Simulation summary

At the rMS-RPBEl level, UReB3 (#194) (+2.4% strain along the [11-20] axis, no transverse cell relaxation) shows a DOS near EF (about ±0.2 eV) of 0.737 states/eV per atom, an energy difference ΔE with respect to the unstrained lattice of 11.20 meV/atom and a uniaxial stress (tension positive) of 12.97 GPa.
At the r2SCAN level, ordered In0.4Ga0.6P0.8As0.2 (#160) shows a formation enthalpy of -0.4 eV/atom.
At the r2SCAN level, ordered ZrSiTe0.5Se0.25S0.25 (#40) shows a DOS near EF (about ±0.4 eV) of 0.170 states/eV per atom.
According to WC, AuAg (#129) (remark: doubtful) has an avg. Fermi velocity vF of 10.35 10⁵ m/s.
According to rev-vdW-DF2, silane (#15) (pressurized to 8 GPa) (remark: doubtful: two programs disagree under rev-vdW-DF2) has an average volume per atom of 8 Å³/atom.
At the HISS level, C10F8 (#14) (remark: doubtful) shows a directional harmonic mean hole mass ⟨1/mh*⟩⁻¹ of 6.228 m_0.
According to AM05, α-magnesium sesquicarbide (pressurized to 12 GPa) has an onset of the high-absorption region (α ≥ 10/μm) of 3.037 eV, a R(589 nm) of 23.80 %, a refractive index at 589 nm of 2.905, an absorption index k at 589 nm of 0.000, a refractive index at 193 nm of 1.617 and an absorption index k at 193 nm of 0.808.
According to r²SCAN+D3(BJ), 3R-WS2 (R3m) has a CBM effective mass of 0.57 m_0.
According to vdW-DF3-opt2, zirconium monotelluride (#216) (remark: doubtful: it includes the strain energy of another functional's geometry) has a ΔE (vs. I41md phase) of 877.5 meV/atom.
At the HSE12 level, Co2Ir2CuRu2 (#6) (at the lattice parameters of Co2Ni2CuRu2) shows a calculated Eg of 0.0 eV.
At the r2SCAN level, Pd8In (#139) shows a unit-cell parameter a of 8.397 Å, a lattice parameter c of 3.936 Å, a mass density of 11.56 g/cc and a mean NN distance of 2.778 Å.
At the r²SCAN+D3(BJ) level, HfSe3 (Cmcm) shows a formation enthalpy of -1.2 eV/atom.
At the HSE06 level, FrCrSe2 (#166) shows a calculated Eg of 1.5 eV.
According to r2SCAN, Ba2CoPO6 (Fm-3m) has an average volume per atom of 12 Å³/atom.
According to AM05, NiFe3O6 (#65) has a DOS near EF (about ±0.2 eV) of 0.824 states/eV per atom, a spin polarisation of the electronic states near the Fermi level of 5.92 % and a largest on-site spin moment of 3.236 μ_B.
At the r2SCAN level, Ta4RhFe3 (#123) shows a total magnetic moment per atom of 0.5 μB per atom.